compound & symmetry & case & functional & remark & result & measured \\
\hline
CuPN2 & I-42d & S on N's site, in equilibrium with the phases into which the crystal would decompose & r2SCAN with HSE06 band edges & - & formation energy with Fermi level at valence band top (charge +1) 1.48 eV; formation energy with Fermi level at valence band top (charge 0) 4.17 eV; formation energy with Fermi level at valence band top (charge -1) 6.45 eV & - \\
yttrium metaborate & Ibam & vacant B site, Wyckoff 4b, (x, y, z) = (0.5, 0, 0.25) & r2SCAN with HSE06 band edges & further charges may be stable & unpaired electrons (charge +2) 1; unpaired electrons (charge +1) 0.00; unpaired electrons (charge 0) 1; unpaired electrons (charge -2) 1; unpaired electrons (charge -3) 0.00 & - \\
Magnéli phase Ti6O11 & P-1 & (010) surface, ending in O over TiO & r2SCAN+U & - & surface energy 1.1 J/m² & - \\
Er₂HfS₅ & Pnma & Zr on the Er site, in the growth environment that most promotes this defect & r2SCAN with HSE06 band edges & further charges may be stable & formation energy with Fermi level in mid gap 0.02 eV & - \\
V₀.₂₅Ru₀.₇₅O₂ & P4₂/mnm & chemically disordered alloy & r2SCAN+U & - & mean sizes of spin moments in atomic spheres (Ru) 0.89 μB; mean sizes of spin moments in atomic spheres (V) 0.89 μB & - \\
CoIr₃ & I4/mmm & (101) facet, top layer Ir, then Ir and Ir & DFT-r2SCAN & - & work function 5.1 eV & - \\
SrLaGa₃ & Cmcm & (110) facet, top layer La, then Sr & DFT-r2SCAN & - & surface energy 1.1 J/m² & - \\
Er₂Pd₂In & P4/mbm & (110) facet, top layer Er, then 2 In & DFT-r2SCAN & - & work function 3.5 eV & - \\
HgRh₂Se₄ & Fd3̄m & La on the Hg site & DFT-HSE06 & further charges may be stable & transition level above valence band (+1/0) 0.94 eV; transition level below conduction band (+1/0) 0.01 eV & - \\
ZrAg2 & I4/mmm & (101) surface, ending in half a plane of Zr over Ag & DFT-r2SCAN & - & tensile surface stress averaged over directions 1.2 N/m & - \\
La4NiSn8 & Pmm2 & (001) surface, ending in La over Sn and Sn and, on the other side, ending in 2 Sn over La, Sn and Sn & DFT-r2SCAN & - & mean surface energy 0.92 J/m²; mean tensile surface stress averaged over directions 0.2 N/m & - \\
Ba2Bi2O7 & Imma & interstitial O & r2SCAN with HSE06 band edges & - & unpaired electrons (charge +2) 0.00; unpaired electrons (charge +1) 1; unpaired electrons (charge 0) 0.00 & - \\
AsSe2 & C2 & F on Se's site, site 4c at 0.17 0.79 0.85 & r2SCAN+rVV10 with HSE06 band edges & further charges may be stable & transition level above valence band (+1/-1) 1.00 eV; transition level below conduction band (+1/-1) 0.76 eV & - \\
perovskite SrHfS3 & Pnma & neutral S vacancy, site 8d at 0.2 0.55 0.69, S-rich & DFT-r2SCAN & - & unrelaxed formation energy 4.86 eV; change of net moment 0.0 μB & - \\
SrPdTeO₆ & P312 & (112̄2) facet, top layer O, then 2 O & DFT-r2SCAN & - & outer atoms move out from slab middle (O) -0.10 Å & - \\
ZrPtGe & Pnma & dilute B solute on Ge's site & DFT-r2SCAN & - & heat of solution at saturation 1.12 eV; change of volume -8.3 Å³ per solute atom & - \\
HfVGe & P4/nmm & (001) facet, top layer Hf, then Ge & DFT-r2SCAN & - & work function 3.0 eV & - \\
cation-ordered rock-salt lithium orthoniobate & - & Co on the Li site & r2SCAN with HSE06 band edges & further charges may be stable & transition level above valence band (+4/+3) 0.27 eV; transition level below conduction band (+4/+3) 5.24 eV; transition level above valence band (+3/+2) 1.10 eV; transition level below conduction band (+3/+2) 4.41 eV; transition level above valence band (+2/+1) 2.30 eV; transition level below conduction band (+2/+1) 3.22 eV & - \\
CuMnTeO6 & P42nm & - & DFT-r2SCAN & - & states at Fermi level with spin-orbit coupling 0.16 per eV per atom & - \\
AgVOF₄ & P2₁/c & (100) facet, top layer F (out of VF), then 2 F, V (out of VF) and AgO, from the bulk band edges & DFT-HSE06 & - & electron affinity 5.9 eV & - \\
weberite-type Y₃TaO₇ & C222₁ & Y-on-Ta antisite & DFT-HSE06 & - & transition level above valence band (0/-1) 0.89 eV; transition level below conduction band (0/-1) 4.26 eV; transition level above valence band (-1/-2) 0.94 eV; transition level below conduction band (-1/-2) 4.21 eV & - \\
Sr₆SnO₈ & Fm3̄m & Li on the Sr site & r2SCAN with HSE06 band edges & further charges may be stable & transition level above valence band (0/-1) 1.23 eV; transition level below conduction band (0/-1) 2.73 eV & - \\
zinc-blende indium phosphide & - & (100) facet, top layer a half-occupied layer of In, then P, from the bulk band edges & r2SCAN+rVV10 & - & ionization potential 4.9 eV & ionisation energy = 5.65 eV ((100) face, cleaned and annealed surface, UV photoemission) \\
alpha-zinc diphosphide & - & Si on the P site, 8b lattice site, (x, y, z) = (0.18, 0.7, 0.44), growth limit where this defect forms most easily & r2SCAN with HSE06 band edges & further charges may be stable & formation energy with Fermi level at valence band top (charge 0) 1.67 eV; formation energy with Fermi level at valence band top (charge -1) 2.48 eV & - \\
Gd₃ScO & Pm3̄m & (110) facet, top layer a half-occupied layer of Gd, then GdScO & DFT-r2SCAN & - & moment within spheres of topmost atoms (Gd) 7.02 μB; moment within spheres of topmost atoms (Sc) 0.53 μB & - \\
L12 NbZn₃ & - & (110) facet, top layer a half-occupied layer of Zn, then NbZn & DFT-r2SCAN & - & work function 4.1 eV & - \\
Ca2Mn3O8 & C2/m & (31-1) surface, ending in 2 O over Mn & r2SCAN+U & - & outer atoms move out from slab middle (O) -0.05 Å & - \\
alpha-tellurium dioxide & P4₁2₁2 & H interstitial, in the growth environment that most promotes this defect & r2SCAN with HSE06 band edges & further charges may be stable & formation energy with Fermi level in mid gap 0.61 eV & - \\
ordered Hf₀.₂₅Ti₀.₇₅N & Cmmm & (110) facet, top layer a half-occupied layer of Ti, then 2 N & DFT-r2SCAN & - & work function 3.7 eV & - \\
RbYO₂ & R3̄m & O self-interstitial & r2SCAN with HSE06 band edges & further charges may be stable & unpaired electrons (charge +1) 1; unpaired electrons (charge 0) 0.00; unpaired electrons (charge -2) 0.00 & - \\
sapphire (alumina) & - & complex of Ca on the Al site and a vacant Al site & PBE0 & Ca_Al–v_Al(0) can rearrange into a lower defect; Ca_Al–v_Al(-1) can rearrange into a lower defect; Ca_Al–v_Al can rearrange into a lower defect & transition level above valence band (0/-1) 2.02 eV & - \\
germanium-I & - & complex of N on a lattice site and Sn on a lattice site & DFT-r2SCAN & - & binding energy (positive if they attract) (N_Ge(+1) + Sn_Ge(0) → N_Ge–Sn_Ge(+1)) 0.53 eV; binding energy (positive if they attract) (N_Ge(0) + Sn_Ge(0) → N_Ge–Sn_Ge(0)) 0.48 eV; binding energy (positive if they attract) (N_Ge(-1) + Sn_Ge(0) → N_Ge–Sn_Ge(-1)) 0.42 eV & - \\